Within GGA-PBEsol, ScZnIn2 (space group Cmcm) is found to have a ΔH_f of -0.31 eV atom⁻¹.

Within PET-OMAD-S (machine-learned potential), CaRuSn (space group P4/nmm) is found to have a lowest q = 0 optical phonon frequency ν_opt (minus sign if imaginary) of 94.10 cm-1.

The (1 1 0) facet of LuPo (lutetium polonide) (space group Fm-3m) (6.5 Å thick film) was studied in r2SCAN+SOC (remark: doubtful), where its density of states N(E) averaged over approximately E_F ± 0.2 eV equals 0.829 states/eV per atom.

Fe substituting for Co in Nb2CoSi2 (space group C2/m) (1 in 6) was studied in GGA-PBEsol, where its substitutional energy equals 0.29 eV.

Within HSE06+D3(BJ), neutral antisite hafnium on the tin sublattice (HfSn) in HfSnPtS6 (space group P3m1) (cell size N_atoms = 36) is found to have a calculated widest band gap in the vicinity of the Fermi level of 0.997 eV and a calculated HOMO-LUMO energy gap ΔE_HL of 0.997 eV.

Within HSE06, PbMn2Cl6 (space group P-31m) is found to have a ΔH_f of -1.49 eV atom⁻¹.

Cu3AgAl4O8 (space group R-3m) was studied in HSE06, where its ΔH_f equals -2.14 eV atom⁻¹.

The (1 0 0) facet of BaBiS2F (space group P4/nmm) (4.2 Å thick film) was studied in LDA, where its VBM depth below vacuum equals 5.88 eV.

SrMoF6 (space group Fm-3m) was studied in GGA-PBEsol, where its V/N equals 20.5 Å3/atom.

Within MS1, the (1 1 0) facet of TaNbW2 (space group Fm-3m) (4.5 Å thick film) (remark: doubtful: it includes the strain energy of another functional's geometry) is found to have a surface energy σ of 3.00 J/m².

TaNbP4 (space group P-1) was studied in r²SCAN, where its ΔH_f equals -0.76 eV atom⁻¹.

Within HSE06, the (1 0 0) facet of LaBiO2Te (space group I4mm) (6.1 Å thick film) is found to have a surface energy σ of 0.88 J/m².

Within r²SCAN, the (1 0 0) facet of Ru5Rh (space group C2/m) (14.1 Å thick film) is found to have a surface energy σ of 3.14 J/m².

Within HSE06, the (001) surface of LaNiGe2 (space group Cmcm) (4.2 Å film) is found to have a calculated VBM–CBM gap of 0.00 eV.

Within r²SCAN, TaNbMoRh (space group F-43m) is found to have a lattice parameter a of 6.382 Å.

Mg3RuRh2Sn3 (space group P-62m) was studied in r2SCAN+D3(BJ)-ATM, where its ΔH_f equals -0.40 eV atom⁻¹.

Within rVV10, a neutral missing platinum atom (VPt) (next to 1 S and 5 Se) in TaPt2SSe5 (space group Cm) (36-atom simulation cell, with respect to the elemental phases) (remark: doubtful: a reported test of magnetic order or of stability may not show what is said of it) is found to have an energy of formation of 0.97 eV.

Within GGA-PBEsol, platinum incorporated on the rhodium sublattice (PtRh) in Rh2In9 (space group P2_1/c) (site fraction 1/8) is found to have a substitutional energy of 0.05 eV.

The (0 0 1) facet of Ru6Al5P (space group Immm) (18.8 Å thick film) was studied in r²SCAN, where its workfunction equals 4.74 eV.

Within HSE06, neutral antisite strontium on the rhodium sublattice (SrRh) (site 3 of 3) in Sr2Rh4NiSb3 (space group P-4m2) (cell size N_atoms = 30) is found to have a density of states N(E) averaged over approximately E_F ± 0.4 eV of 0.379 states/eV per atom, a spin polarization near E_F of -18.74 % and a highest spin magnetic moment among all atomic sites of 1.021 μ_B.

Within MACE-MPA-0 (machine-learned potential), Zr3Nb3Au2 (space group R32) is found to have a v_t (polycrystal) of 2.200 km s⁻¹ and a Debye characteristic temperature from elastic data of 274.8 K.

The (0 1 0) facet of BaSr5O6 (space group C2/m) (16.5 Å thick film) was studied in GGA-PBEsol, where its E_vac − E_CBM equals 1.37 eV.

AlPtNi12Cu2 (space group I4/mmm) was studied in GGA-PBEsol, where its density of states N(E) averaged over approximately E_F ± 0.4 eV equals 1.294 states/eV per atom, its spin polarization near E_F equals -36.01 %, its highest spin magnetic moment among all atomic sites equals 0.507 μ_B and its excess enthalpy over a mechanical mixture of P4/mmm PtNi6Cu and P4/mmm AlNi6Cu equals -8.327 meV per atom.

Within mBEEF, a neutral missing tellurium atom (VTe) (site 10 of 10) in Ta4WTe10 (space group Cm) (45-atom simulation cell, with respect to the elemental phases) (remark: doubtful: it includes the strain energy of another functional's geometry) is found to have an energy of formation of 2.01 eV.